Computed values

[PET-OMAD-S (machine-learned potential)] Al3ScAsS3 (Immm, #71) (remark: doubtful: the cell and its end members may not have kept one structure): enthalpy of mixing ΔH_mix from the I4/mmm end members Sc4AsS3 and Al4AsS3 = 90.98 meV/atom